{"formula": "4H-SiC", "sg": "P63mc", "case": "O on C's site next to Sc on Si's site, 4H polytype, charge 0, spin 1/2, on the hexagonal site of C and the quasi-cubic site of Si, about C1 symmetry, nucleus: C with 4 Si at 1.86 to 1.89 Å, 1.86 Å from the atom with the most spin, the higher in isotropic coupling's size of 2 such", "xc": "DD-PBE0 on HSE06 geometries", "isotropic HFCC for ¹³C [MHz]": 21.4, "anisotropic ¹³C HFC A_aniso (A∥ = A_iso + 2A_aniso) [MHz]": 5.31, "Voronoi spin population of the atom [electrons]": 0.057}
{"formula": "C", "sg": "Fd-3m", "case": "Pd substitutional, charge 0, spin 1, about C3v symmetry, nucleus: C with 4 C at 1.52 to 1.55 Å, 3.87 Å from the atom with the most spin, mean of 3 alike", "xc": "PBEsol on HSE06 geometries", "isotropic HFCC for ¹³C [MHz]": 9.26, "anisotropic ¹³C HFC A_aniso (A∥ = A_iso + 2A_aniso) [MHz]": 1.14, "Voronoi spin population of the atom [electrons]": 0.018}